Calculated properties

Calculations on GaLiAs<sub>2</sub>O<sub>7</sub> [C2, monoclinic] with DFT-HSE06 yield a theoretical maximum bandgap in the neighbourhood of the Fermi energy of 5.029 eV and a theoretical highest occupied to lowest unoccupied eigenvalue gap of 5.029 eV.
With DFT-HSE06, we obtain for a N-on-S substitution (next to 3 Ge) in SnGe<sub>6</sub>S<sub>3</sub>Te<sub>4</sub> [Cm, monoclinic] (1/6 substitution) a theoretical maximum bandgap in the neighbourhood of the Fermi energy of 0.272 eV and a theoretical highest occupied to lowest unoccupied eigenvalue gap of 0.000 eV.
With r2SCAN+D3(BJ), we obtain for a neutral missing Se atom (site 1 of 5) in Sb<sub>2</sub>SnSe<sub>5</sub> [P1, triclinic] (32-atom supercell) a theoretical maximum bandgap in the neighbourhood of the Fermi energy of 1.120 eV and a theoretical highest occupied to lowest unoccupied eigenvalue gap of 1.120 eV.
Calculations on Bi substituting for Sb in In4GaP3Sb2 [F222] (1 in 6) with DFT-HSE06 yield a theoretical maximum bandgap in the neighbourhood of the Fermi energy of 0.368 eV and a theoretical highest occupied to lowest unoccupied eigenvalue gap of 0.368 eV.